DFT results

TaNiSi2 (tantalum nickel silicide) (Cmcm) | DFT (PBEsol) (remark: doubtful: it relaxed to a cell whose proportions differ from the given one's by over 8%) | density of states within about 0.2 eV of the Fermi energy: 0.456 states/eV per atom | G_VRH: 61.79 GPa | VRH Young's modulus: 166.8 GPa | Poisson's ratio (Voigt–Reuss–Hill average): 0.350 | longitudinal sound velocity v_l (polycrystalline): 5.414 km s⁻¹ | shear sound speed (polycrystalline): 2.600 km s⁻¹
Ag2SnSbSe4 (P2/m) | AM05 | density of states within about 0.2 eV of the Fermi energy: 0.225 states/eV per atom
PbNbF6 (lead niobium fluoride) (Fm-3m) | WC (remark: doubtful: the average over energy may be far from the value at the Fermi level itself, and can even change the other way) | density of states within about 0.2 eV of the Fermi energy: 1.859 states/eV per atom
SnSi3C2Ge2 (Cm), at p = 1.5 GPa | DFT (r2SCAN) | density of states within about 0.2 eV of the Fermi energy: 0.219 states/eV per atom
WNbV2C3 (tungsten niobium vanadium carbide) (R3m) | hybrid DFT (HSE06) | density of states within about 0.2 eV of the Fermi energy: 0.391 states/eV per atom
Hf-Pd-In compound HfPd2In (P4/mmm), +1.5% axial strain along [100] at fixed cross-section | r2SCAN+SOC | density of states within about 0.2 eV of the Fermi energy: 0.465 states/eV per atom | avg. Fermi velocity v_F: 4.307 10⁵ m/s | elastic strain energy: 2.201 meV atom⁻¹ | stress along the uniaxial loading direction (positive for tension): 2.574 GPa
A15 V3Pt (Pm-3n), at p = 1.5 GPa | revTPSS | density of states within about 0.2 eV of the Fermi energy: 1.430 states/eV per atom
Mg-Cu-Ga compound Mg4CuGa (I422), at p = 4 GPa | DFT (PBEsol) | density of states within about 0.2 eV of the Fermi energy: 0.369 states/eV per atom
Fe2Ir5Ni2Si (iron iridium nickel silicide) (P4/mmm) | DFT (LDA) | density of states within about 0.2 eV of the Fermi energy: 1.143 states/eV per atom
CaZn (Pnma) | AM05 | density of states within about 0.2 eV of the Fermi energy: 0.768 states/eV per atom
Nb-Pt-Zn compound NbPt5Zn2 (I4/mmm), (001) in-plane biaxial strain of -3% | DFT (LDA) | density of states within about 0.2 eV of the Fermi energy: 0.367 states/eV per atom
Ni-Pt-Cu compound Ni3Pt4Cu (P4/mmm), uniaxial strain ε = +3% along [001] | hybrid DFT (HSE06) | density of states within about 0.2 eV of the Fermi energy: 0.349 states/eV per atom | DOS spin polarization near E_F: -29.85 % | largest single-site spin moment (m_max): 1.320 μ_B